We ran transition-state theory on rev-vdW-DF2//r2SCAN+rVV10 on tricarbonyl(trimethylenemethane)ruthenium adsorbed on a full inhibitor layer of butylsilane (bound by SiH3(nBu) → SiC4H10* + H2; 6.3 per nm²), less one molecule per cell, on bare ruthenium(0001) (lateral cell area 1.57 nm², under 10 Pa of gas) (remark: not checked against measurements; the reference layer relaxed to a lower form; with estimated vibrations) and found that its log10 of the equilibrium site occupancy (fraction of sites) by the intact molecule at 250 °C, neglecting reactions is -10.9.

When dicarbonyl(methylcyclopentadienyl)(nitrosyl)molybdenum adsorbed on a full inhibitor layer of butanethiol (bound by BuSH → C4H9S* + ½ H2; 6.1 per nm²) on bare W(110) (1.48 nm² cell, gas at 10 Pa) is calculated with transition-state theory on optB88-vdW//r2SCAN+rVV10 (remark: not checked against measurements; with estimated vibrations), the log10 of the equilibrium site occupancy (fraction of sites) by the intact molecule at 250 °C, neglecting reactions is -9.3.

When HfCl4 adsorbed on a full inhibitor layer of pivalic acid (bound by tBuCOOH + OH* → C5H9O2* + H2O; 3.3 per nm²) on amorphous HfO2 with 6.7×10¹⁴ OH/cm² (lateral cell area 1.19 nm², under 10 Pa of gas) is calculated with transition-state theory on optB88-vdW//r2SCAN+rVV10 (remark: not checked against measurements; it binds more strongly between the inhibitors; one patch of a glass that a learned potential made; rates may be too high at low temperature; with estimated vibrations), the log10 of the equilibrium site occupancy (fraction of sites) by the intact molecule at 250 °C, neglecting reactions is -7.7.

When Mo(CO)6 adsorbed on NH2-functionalized α-cristobalite SiO2(101) (4.9 groups nm⁻²) (lateral cell area 1.63 nm², under 10 Pa of gas) is calculated with transition-state theory on rev-vdW-DF2//r2SCAN+rVV10 (remark: not checked against measurements; the slab has a lower form; the surface is metastable, as it has a lower form), the log10 of the equilibrium site occupancy (fraction of sites) by the intact molecule at 250 °C, neglecting reactions is -9.9.

We ran transition-state theory on HSE06-D3(BJ)//r2SCAN+rVV10 on bis(ethylcyclopentadienyl)ruthenium adsorbed on amorphous Al2O3 with 7.2 F per nm² (1.11 nm² cell, gas at 10 Pa) (remark: not checked against measurements; one patch of a glass that a learned potential made; the slab has a lower form) and found that its log10 of the equilibrium site occupancy (fraction of sites) by the intact molecule at 250 °C, neglecting reactions is -1.4.

When tricarbonyl(cycloheptatriene)molybdenum adsorbed on a full inhibitor layer of 3-hexyne (bound by hexyne → C6H9* + ½ H2; 2.8 per nm²), less one molecule per cell, on bare (100) face of TiN (lateral cell area 1.78 nm², under 10 Pa of gas) is calculated with transition-state theory on r2SCAN+rVV10 (remark: not checked against measurements; its electronic state is in doubt; with estimated vibrations), the log10 of the equilibrium site occupancy (fraction of sites) by the intact molecule at 250 °C, neglecting reactions is -3.2.

We ran transition-state theory on HSE06-D3(BJ)//r2SCAN+rVV10 on bis(cyclopentadienyl)ruthenium adsorbed on NH2/H-terminated Si(100)-(2×1) (one of each per dimer, all NH2 on the same side of the dimer row) (lateral cell area 1.18 nm², under 10 Pa of gas) (remark: not checked against measurements) and found that its log10 of the equilibrium site occupancy (fraction of sites) by the intact molecule at 250 °C, neglecting reactions is -6.5.

When H2 adsorbed on amorphous Si3N4 with 4.3 NH2 and 4.3 NH per nm², carrying the product of N-H* + Ru(acac)2(CO)2 → N-Ru(acac)(CO)2* + Hacac (2.33 nm² cell, gas at 10 Pa) is calculated with transition-state theory on optB88-vdW//r2SCAN+rVV10 (remark: not checked against measurements; one patch of a glass that a learned potential made; the precursor's own reaction is doubtful; the slab has a lower form), the log10 of the equilibrium site occupancy (fraction of sites) by the intact molecule at 250 °C, neglecting reactions is -7.9.